DFT results

non-crystalline InGaZnO4 formed by cooling at 3 kelvin per picosecond, O atom (neighbours Ga at 1.79 Å (which has 3 O), In at 2.08 Å (6 O), Zn at 2.30 Å (5 O); 3.08 Å from the defect) at an O vacancy (charge +1; the missing O was bonded to 2 In, 1 Ga and 1 Zn; nearest metals Ga at 1.6 Å, Zn at 2.0 Å, In at 2.1 Å, In at 2.5 Å and Zn at 3.3 Å)
functional: r2SCAN meta-GGA
remark: a learned potential made the glass; this form is never the stable one in HSE06
atomic s spin population ρs in the PAW sphere: 0.001 electrons
p component of the local spin magnetization in the PAW sphere: 0.072 electrons